DFT results

Crystal	Symmetry	Functional	Elastic constant C33 [GPa]	Elastic constant C44 [GPa]	Poisson's ratio (Hill average)
Cu2AgAlS4	I-42m	PBEsol	98.15	23.45	0.415